trigonal Ba₃Y₂ReO₉ (#164) by r²SCAN → magnetic moment 0.07 μB/atom
tetragonal FeCo₂GaN (#123) by r²SCAN → magnetic moment 0.00 μB/atom
orthorhombic ZrMnSb (#62) by r²SCAN → magnetic moment 0.00 μB/atom
orthorhombic CuNi₂Se₄ (#65) by r²SCAN → magnetic moment 0.00 μB/atom
monoclinic Nb₂MoO₆ (#13) by r2SCAN+U → magnetic moment 0.00 μB/atom
Sr2ZnNpO6 (C2/m) by r²SCAN → magnetic moment 0.00 μB/atom
GdPuSe2 (R-3m) by r2SCAN+rVV10 → magnetic moment 0.34 μB/atom
cubic Nb₆InBi (#200) by r²SCAN → magnetic moment 0.08 μB/atom